Task: estimate the GGA-PBEsol result for a two-dimensional crystal of HfNBr.
Answer: theoretical widest gap near the Fermi level 2.043 eV and theoretical gap between filled and empty levels 2.043 eV

Task: estimate the HSE06@PBE result for a (010)-oriented surface of BeCd2SSe2 (Imm2) (6.1 Å thick).
Answer: theoretical band gap 2.17 eV

Task: estimate the r²SCAN+D3(BJ)-ATM result for the (100) surface of Li2VAlO4 (Pmmn) (6.1 Å film).
Answer: largest spin moment on one atom 1.441 μB

Q: What does GGA-PBEsol give for a Ru-on-Os substitution in LuOs3B2 (P6/mmm) (site fraction 1/18)?
A: The density of states within about 0.4 eV of the Fermi level is 0.564 states/eV per atom.

Task: estimate the r²SCAN+D3(BJ)-ATM+SOC result for a neutral Te-on-S antisite (site 3 of 6) in TaW3S6Te2 (P3m1) (36-atom simulation cell, with respect to the elemental phases) (remark: doubtful: it includes the strain energy of another functional's geometry).
Answer: formation energy 1.84 eV

Q: What does LDA give for a (100)-oriented surface of KGaF4 (I-4m2) (3.7 Å thick) (remark: doubtful: it includes the strain energy of another functional's geometry)?
A: The surface energy is 0.24 J/m².

Task: estimate the HSE03 result for an O-on-N substitution in YN (P6_3/mmc) (site fraction 1/24).
Answer: largest spin moment on one atom 0.015 μB

Q: What does r²SCAN give for Zn substituting for Al (site 3 of 3) in ZrAl3 (C2/m) (1 in 24)?
A: The density of states within about 0.4 eV of the Fermi level is 0.242 states/eV per atom.

Q: What does GGA-PBE give for Pb2ZrTiO6 (I4mm) (remark: doubtful: the cell and its end members may not have kept one structure)?
A: The energy of mixing from PbTiO3 and PbZrO3 in the P4mm structure is 12.11 meV/atom.

Q: What does r²SCAN give for Mg7SeTe6 (R-3m)?
A: The theoretical widest gap near the Fermi level is 0.959 eV and the theoretical gap between filled and empty levels is 0.959 eV.

Q: What does LDA give for a (110)-oriented surface of InLiO (P4/mmm) (10.4 Å thick)?
A: The mean distance to the nearest neighbour is 2.059 Å, the distance between the film's outermost nuclei is 8.765 Å and the shortest distance between two atoms is 1.920 Å.

Task: estimate the HSE06@PBE result for a (010)-oriented surface of Al3P2As (Imm2) (5.9 Å thick).
Answer: electron affinity 4.91 eV

Q: What does GGA-PBEsol give for a Rb-on-Sr substitution in BaSrSbVO6 (F-43m) (site fraction 1/4) (remark: doubtful)?
A: The density of states within about 0.4 eV of the Fermi level is 0.398 states/eV per atom and the spin polarisation near the Fermi level is 96.28 %.

Task: estimate the PBE+D3(BJ) result for a (11-20)-oriented surface of wurtzite AlSb (P6_3mc) (4.4 Å thick).
Answer: ionization potential 5.30 eV
Measurements on AlSb (phase not stated) find an ionisation energy of 5.22 eV (photothreshold).

Task: estimate the WC result for RhPtO4 (Cmmm).
Answer: density of states within about 0.2 eV of the Fermi level 0.667 states/eV per atom

Q: What does SCAN give for a film, in (10-10) orientation, of BN (thickness t ≈ 9 Å)?
A: The ionization potential is 6.60 eV.

Task: estimate the GGA-PBE result for the (110) surface of tetragonal LaC2 (I4/mmm) (14.0 Å film).
Answer: density of states within about 0.2 eV of the Fermi level 0.329 states/eV per atom

Task: estimate the r²SCAN+D3(BJ) result for a two-dimensional crystal of InGa5Te6 (Cm) (1 monolayer).
Answer: cleavage energy 0.25 J/m²

Task: estimate the rSCAN result for a neutral N vacancy defect (site 8 of 8) in HfSi2N4 (Pm) (28-atom simulation cell, with respect to the elemental phases) (remark: doubtful: it includes the strain energy of another functional's geometry).
Answer: formation energy 5.33 eV

Task: estimate the PBE+D3(BJ) result for a Ge-on-Ga substitution (next to 1 In and 3 Se) in InGa3Se2S2 (P3m1) (x_Ge = 16.7%).
Answer: lattice constant a 3.739 Å, lattice constant c 15.85 Å, mean distance from the doped site to its 4 nearest neighbours 2.694 Å and change in volume per atom -1.676 %

Q: What does GGA-PBE give for a (010)-oriented surface of NbW2Mo2 (Fmmm) (9.0 Å thick)?
A: The work function is 4.53 eV.

Q: What does PBE+D3(BJ) give for MoAsF (R3m) (remark: without LO-TO splitting)?
A: The highest zone-center phonon frequency is 435 cm⁻¹.

Q: What does PBE+D3 give for a two-dimensional crystal of SbAsP2 (P1) (1 monolayer) (remark: doubtful: it includes the strain energy of another functional's geometry)?
A: The formation energy is 0.24 eV per atom.

Q: What does vdW-DF-cx give for a (010)-oriented surface of ordered Hf0.5Ti0.5O2 (Pc) (5.0 Å thick) (remark: doubtful: it includes the strain energy of another functional's geometry)?
A: The surface energy is 1.11 J/m².

Q: What does GGA-PBE give for fcc Co?
A: The net magnetic moment is 1.64 μB per atom.
Experimentally, it has a saturation moment per atom of 1.7 μB (close-packed cubic).

Task: estimate the LDA result for a sheet of CuNi3I8 (C2/m) (1 layer).
Answer: net magnetic moment 0.45 μB per atom

Task: estimate the GGA-PBEsol result for chalcopyrite MgGeP2.
Answer: elastic constant C44 44.56 GPa, Poisson's ratio (Hill average) 0.308, longitudinal speed of sound in a polycrystal 6.021 km/s, transverse speed of sound in a polycrystal 3.172 km/s and elastic Debye temperature 377.4 K

Q: What does LDA give for FePtPdNi (Pmmm) (remark: doubtful: it includes the strain energy of another functional's geometry)?
A: The formation energy is -0.08 eV per atom.

Task: estimate the HSE06 result for Hf2TiS3Se3 (Cm).
Answer: theoretical band gap 0.92 eV

Q: What does rev-vdW-DF2 give for a two-dimensional crystal of GeSb2SeTe3 (R3m) (2-layer) (remark: doubtful)?
A: The work function is 4.48 eV.

Q: What does r²SCAN give for B31 NiSi?
A: The formation energy is -0.48 eV per atom.
In experiments on it, the formation enthalpy is -20.6 kcal/mol, or -0.447 eV/atom (298 K).

Q: What does GGA-PBE give for NiTiCl6 (R3)?
A: The largest spin moment on one atom is 1.446 μB.